{"formula": "TaIrRhIn", "sg": "No. 119", "xc": "DFT-HSE06", "wavenumber of the lowest-lying optical phonon at the Brillouin zone centre (negative if imaginary) [1/cm]": 89.62}
{"formula": "Se5S3", "sg": "P1", "xc": "rVV10", "wavenumber of the lowest-lying optical phonon at the Brillouin zone centre (negative if imaginary) [1/cm]": 29.71}